| compound | case | functional | remark | ΔE_rxn (separated reactants → separated products) [eV] |
|---|---|---|---|---|
| near-interface Si dangling bond with Si-Ge, Si-O and Si-Si back bonds in the stack of SiO2 on Si0.5Ge0.5(001) biaxially strained to match Si | 0.7 Å into the Si0.5Ge0.5 from interface 2, total charge 0, reaction: Si• + H2 → Si-H + H | LC-ωPBE | one path at one site in one model; the same calculation in HSE06 missed its lab check | 1.10 |